First-principles data

perovskite (BaTiO3)_8 containing 1 substitutional Cd at Ba positions, stress-free, space group Cm / r²SCAN+rVV10 (remark: not checked against measurements; functionals give different space groups) / average Ba–ligand bond length: 2.821 Å / min. Ba bond length: 2.731 Å / effective coordination number of Ba: 11.8 / maximum displacement d_max of Ba from its ideal site: 0.16 Å / average Cd–ligand bond length: 2.522 Å / min. Cd bond length: 2.392 Å
Ruddlesden-Popper Ba5Ti4O13, stress-free, space group Fmm2 / r²SCAN+rVV10 (remark: not checked against measurements) / average Ba–ligand bond length: 2.812 Å / min. Ba bond length: 2.731 Å / effective coordination number of Ba: 10.7 / maximum displacement d_max of Ba from its ideal site: 0.10 Å / average Ti–ligand bond length: 1.964 Å / min. Ti bond length: 1.868 Å
perovskite BaTiO3:Na,Nb (1 Na_Ba + 1 Nb_Ti per 8 f.u.), one quasi-random cell, stress-free, space group R3m / r²SCAN+rVV10 (remark: not checked against measurements) / average Ba–ligand bond length: 2.825 Å / min. Ba bond length: 2.730 Å / effective coordination number of Ba: 11.9 / maximum displacement d_max of Ba from its ideal site: 0.11 Å / average Na–ligand bond length: 2.750 Å / min. Na bond length: 2.556 Å
(111)-stacked superlattice of perovskite-structured BaTiO3 and BaZrO3, 3 and 1 cation planes in turn, stress-free, space group Cm / r²SCAN+rVV10 (remark: not checked against measurements; functionals give different space groups) / average Ba–ligand bond length: 2.857 Å / min. Ba bond length: 2.763 Å / effective coordination number of Ba: 11.9 / maximum displacement d_max of Ba from its ideal site: 0.09 Å / average Ti–ligand bond length: 1.970 Å / min. Ti bond length: 1.872 Å